{"compound": "ordered Hf₀.₅Zr₀.₅O₂", "space_group": "I4₁/a", "method": "MACE-MPA-0 (machine-learned potential)", "average volume per atom [Å^3/atom]": 11.5}
{"compound": "CdSnO₃", "space_group": "C2/m", "system": "(100)-plane biaxial strain: -2.4%, cell clamped out of plane", "method": "DFT (PBEsol)", "average nearest-neighbor distance ⟨dNN⟩ [Å]": 2.044, "d_min(O–first shell) [Å]": 1.978, "longest O–X distance (X = first-shell neighbor) [Å]": 2.339}
{"compound": "ordered W₀.₅Mo₀.₅Se₃", "space_group": "P4/mmm", "method": "revTPSS", "remark": "doubtful: it includes the strain energy of another functional's geometry", "ΔHf [eV per atom]": 0.24}
{"compound": "Cd₂HgS₂Se", "space_group": "P3m1", "method": "PBE+D3(BJ)", "average volume per atom [Å^3/atom]": 26.9}